non-crystalline InGaZnO₄, In atom (bonded to 6 O; 3.24 Å from the defect) at interstitial H (charge -1; as a hydroxyl; nearest metals In at 2.4 Å, Zn at 2.5 Å, Ga at 2.6 Å, Zn at 2.9 Å and In at 3.0 Å)
functional: LAK on r2SCAN geometries
remark: such values missed their lab check, which had only other elements; a learned potential made the glass; the structure isn't a minimum in HSE06; it may ionize in a larger cell; metals trap two of the electrons, and in HSE06 such forms are almost never as stable as charge +1; the sign means little, as η is near 1
QCC C_Q for In-115: -192 MHz